Calculated properties

- a free-standing (100) film of 7 cation layers cut from antipolar orthorhombic (Pbca) ZrO2, indexed on a 10.1 × 5.3 × 5.1 Å cell, bare: r2SCAN+rVV10 (remark: not checked against measurements) size of the in-plane polar shift between the cation and anion sublattices in the middle of the film 0.026 angstrom, magnitude of the out-of-plane cation–anion polar displacement at the film center 0.004 angstrom
- freestanding (100)-oriented nonpolar Pbcn Hf₀.₅Zr₀.₅O₂ thin film with a thickness of 6 cation layers, Miller indices referred to a 4.9 × 5.7 × 5.2 Å cell, alternating Hf and Zr planes, 1 H₂O adsorbed per 30 Å² cell on each surface: r2SCAN+rVV10 (remark: not checked against measurements) size of the in-plane polar shift between the cation and anion sublattices in the middle of the film 0.023 angstrom, magnitude of the out-of-plane cation–anion polar displacement at the film center 0.000 angstrom
- a free-standing (001) film of 3 cation layers cut from α-PbO2-type (Pbcn) TiO2, indexed on a 4.5 × 5.5 × 4.9 Å cell, bare: r2SCAN+rVV10 (remark: not checked against measurements) size of the in-plane polar shift between the cation and anion sublattices in the middle of the film 0.040 angstrom, magnitude of the out-of-plane cation–anion polar displacement at the film center 0.000 angstrom
- slab model of the monoclinic HfO₂ (011) surface (P21/c, free-standing, 3 cation layers), adsorbate-free: r2SCAN+rVV10 (remark: not checked against measurements) size of the in-plane polar shift between the cation and anion sublattices in the middle of the film 0.076 angstrom, magnitude of the out-of-plane cation–anion polar displacement at the film center 0.003 angstrom